Computed values

compound	space group	case	theory	remark	result
CH2NN adsorbed on Pt(111)	-	-	r2SCAN+rVV10//rev-vdW-DF2	the same calculation in rev-vdW-DF2 missed its lab check	formation energy w.r.t. CH4(g) + NH3(g) + H2(g) 3.23 eV
reaction Ta((CH3)3CN)(N(CH3)2)3(NH3)* → Ta((CH3)3CN)(N(CH3)2)2(NH3)* + N(CH3)2* on N-terminated ε-TaN(10-11)	-	-	harmonic transition-state theory on optB88-vdW//rev-vdW-DF2	the same calculation in rev-vdW-DF2 missed its lab check on barriers; a pose with a barely broken bond is lower	log10 of the forward rate constant in s⁻¹ at 200 °C 12.6; log10 of the forward rate constant in s⁻¹ at 300 °C 12.6; log10 of the forward rate constant in s⁻¹ at 400 °C 12.6
a-GaZnO (Ga:Zn = 2:1)	-	O atom (bonded to 3 Ga; 3.93 Å from the defect) at an O vacancy (charge 0; the missing O was bonded to 2 Ga and 1 Zn; nearest metals Ga at 1.4 Å, Ga at 1.7 Å, Zn at 2.1 Å, Ga at 3.5 Å and Ga at 3.8 Å)	LAK on r2SCAN geometries	such values missed their lab check; a learned potential made the glass	¹⁷O quadrupole coupling C_Q (eQV_zz/h) 5.12 MHz
ordered Hf0.5Zr0.5O2	Cmmm	Be on the Hf site (Be_{Hf})	HSE06	the host's gap may be too narrow	double donor level (1+/2+) above E_v 1.12 eV; double donor level (1+/2+) below E_c 4.24 eV